Calculations on PdCaGeSi2 [I4mm, tetragonal] with mBEEF yield an energy of formation of -0.49 eV/atom.